At the r2SCAN ΔSCF on r2SCAN+rVV10 geometries level, a surface Al atom (bonded to 8 Al, and to Si of the adsorbate; 0.1 Å above the adsorbate-free surface's top heavy atom; one of 2 alike) beside the adsorbed product of the step SiH2Cl* → SiH2* + Cl* (earlier: SiH2Cl2 dissociates at its bond to Cl) on bare Al(111) (coverage 0.91 per nm²) (remark: its lab check passed, but had no case like this; the product may have lower forms) shows a binding energy of the Al 2p3/2 photoemission line (zero at the Fermi level, calibrated using one measured line) of 72.52 eV, an aluminum 2p3/2 core-electron binding energy shift (ΔCEBE) from the same level in the substrate of -0.13 eV, an initial-state Al 2p3/2 chemical shift referenced to the substrate signal of -0.16 eV and a core-hole screening contribution to the Al 2p3/2 BE shift relative to the substrate signal of 0.03 eV.